r²SCANh gives EuOH [R-3m] ((0001) in-plane biaxial strain of -4.5%) a mean atomic volume of 12.7 Å³/atom. r²SCAN+D3(BJ) gives HfTi4S4Se6 [P3m1] (-3.6% uniaxial deformation along [1-100], cell otherwise fixed) an electronic density of states near the Fermi level (within about 0.4 eV) of 0.272 states/eV per atom, an E_strain of 12.02 meV atom⁻¹ and an axial stress under uniaxial loading (tensile positive) of -5.066 GPa. MACE-MPA-0 (machine-learned potential) predicts that Zr3Ru2NbN6 [P3m1] (remark: without LO-TO splitting) has an ω_max(Γ) of 432 cm^-1. HSE06+D3(BJ) predicts that stibnite Sb2S3 [Pnma] (+4.5% biaxial strain in the (001) plane) has a calculated direct band gap of 1.620 eV. As measured, unstrained Sb2S3 (Pnma) has a smallest direct gap of 1.72 eV (single crystal, direct, optical absorption).